First-principles data

Q: What does r²SCAN, harmonic give for lithium aluminum disulfide (Pna21)?
A: The lowest optical phonon frequency ω_opt(Γ) in r2SCAN (< 0 if imaginary) is 97 1/cm, the highest Γ-point phonon frequency without LO-TO splitting (r2SCAN) is 474 1/cm, the minimum r2SCAN phonon frequency at cell-doubling zone-boundary points (negative if imaginary) is 73 1/cm, the largest imaginary phonon frequency (r2SCAN, given as negative, 0 if none) is 0 1/cm, the upper limit of the r2SCAN phonon spectrum is 528 1/cm and the ⟨ωph⟩ (r2SCAN) is 290 1/cm.

Q: What does r²SCAN+rVV10, harmonic give for Na2Al3F11 (Cmcm)?
A: The lowest optical phonon frequency ω_opt(Γ) in r2SCAN (< 0 if imaginary) is 24 1/cm, the highest Γ-point phonon frequency without LO-TO splitting (r2SCAN) is 882 1/cm, the minimum r2SCAN phonon frequency at cell-doubling zone-boundary points (negative if imaginary) is -50 1/cm, the largest imaginary phonon frequency (r2SCAN, given as negative, 0 if none) is -50 1/cm and the upper limit of the r2SCAN phonon spectrum is 907 1/cm.

Q: What does r²SCAN, harmonic give for UPS (P4/nmm)?
A: The lowest optical phonon frequency ω_opt(Γ) in r2SCAN (< 0 if imaginary) is 50 1/cm, the highest Γ-point phonon frequency without LO-TO splitting (r2SCAN) is 331 1/cm, the minimum r2SCAN phonon frequency at cell-doubling zone-boundary points (negative if imaginary) is -139 1/cm, the largest imaginary phonon frequency (r2SCAN, given as negative, 0 if none) is -139 1/cm and the upper limit of the r2SCAN phonon spectrum is 331 1/cm.

Q: What does r²SCAN+rVV10, harmonic give for Cs2P4S11 (C2)?
A: The lowest optical phonon frequency ω_opt(Γ) in r2SCAN (< 0 if imaginary) is 37 1/cm, the highest Γ-point phonon frequency without LO-TO splitting (r2SCAN) is 709 1/cm, the minimum r2SCAN phonon frequency at cell-doubling zone-boundary points (negative if imaginary) is 22 1/cm, the largest imaginary phonon frequency (r2SCAN, given as negative, 0 if none) is 0 1/cm, the upper limit of the r2SCAN phonon spectrum is 715 1/cm and the ⟨ωph⟩ (r2SCAN) is 254 1/cm.

Q: What does r²SCAN, harmonic give for BeCN2 (Cmc21)?
A: The lowest optical phonon frequency ω_opt(Γ) in r2SCAN (< 0 if imaginary) is 273 1/cm, the highest Γ-point phonon frequency without LO-TO splitting (r2SCAN) is 1487 1/cm, the minimum r2SCAN phonon frequency at cell-doubling zone-boundary points (negative if imaginary) is 64 1/cm, the largest imaginary phonon frequency (r2SCAN, given as negative, 0 if none) is 0 1/cm, the upper limit of the r2SCAN phonon spectrum is 1630 1/cm and the ⟨ωph⟩ (r2SCAN) is 769 1/cm.

Task: estimate the r²SCAN, harmonic result for KVN2 (potassium vanadium nitride) (I-42d).
Answer: lowest optical phonon frequency ω_opt(Γ) in r2SCAN (< 0 if imaginary) 68 1/cm, highest Γ-point phonon frequency without LO-TO splitting (r2SCAN) 1031 1/cm, minimum r2SCAN phonon frequency at cell-doubling zone-boundary points (negative if imaginary) -34 1/cm, largest imaginary phonon frequency (r2SCAN, given as negative, 0 if none) -34 1/cm and upper limit of the r2SCAN phonon spectrum 1037 1/cm

Q: What does r²SCAN, harmonic give for strontium zirconate (R-3c)?
A: The lowest optical phonon frequency ω_opt(Γ) in r2SCAN (< 0 if imaginary) is -40 1/cm, the highest Γ-point phonon frequency without LO-TO splitting (r2SCAN) is 801 1/cm, the minimum r2SCAN phonon frequency at cell-doubling zone-boundary points (negative if imaginary) is 56 1/cm, the largest imaginary phonon frequency (r2SCAN, given as negative, 0 if none) is -40 1/cm and the upper limit of the r2SCAN phonon spectrum is 801 1/cm.

Q: What does r²SCAN, harmonic give for LiBO2 (Cmc21)?
A: The lowest optical phonon frequency ω_opt(Γ) in r2SCAN (< 0 if imaginary) is 69 1/cm, the highest Γ-point phonon frequency without LO-TO splitting (r2SCAN) is 1496 1/cm, the minimum r2SCAN phonon frequency at cell-doubling zone-boundary points (negative if imaginary) is -21 1/cm and the upper limit of the r2SCAN phonon spectrum is 1602 1/cm.

Q: What does r²SCAN, harmonic give for Pd3Sb (palladium antimonide) (I4/mmm)?
A: The lowest optical phonon frequency ω_opt(Γ) in r2SCAN (< 0 if imaginary) is 66 1/cm, the highest Γ-point phonon frequency without LO-TO splitting (r2SCAN) is 189 1/cm, the minimum r2SCAN phonon frequency at cell-doubling zone-boundary points (negative if imaginary) is -56 1/cm, the largest imaginary phonon frequency (r2SCAN, given as negative, 0 if none) is -56 1/cm and the upper limit of the r2SCAN phonon spectrum is 208 1/cm.

Task: estimate the r²SCAN+rVV10, harmonic result for Ba2HfS4 (barium hafnium sulfide) (I4/mmm).
Answer: lowest optical phonon frequency ω_opt(Γ) in r2SCAN (< 0 if imaginary) 61 1/cm, highest Γ-point phonon frequency without LO-TO splitting (r2SCAN) 370 1/cm, minimum r2SCAN phonon frequency at cell-doubling zone-boundary points (negative if imaginary) 14 1/cm, largest imaginary phonon frequency (r2SCAN, given as negative, 0 if none) 0 1/cm, upper limit of the r2SCAN phonon spectrum 474 1/cm and ⟨ωph⟩ (r2SCAN) 157 1/cm

Task: estimate the r²SCAN, harmonic result for TlTaO3 (Fd-3m).
Answer: lowest optical phonon frequency ω_opt(Γ) in r2SCAN (< 0 if imaginary) -33 1/cm, highest Γ-point phonon frequency without LO-TO splitting (r2SCAN) 866 1/cm, minimum r2SCAN phonon frequency at cell-doubling zone-boundary points (negative if imaginary) -31 1/cm, largest imaginary phonon frequency (r2SCAN, given as negative, 0 if none) -33 1/cm and upper limit of the r2SCAN phonon spectrum 867 1/cm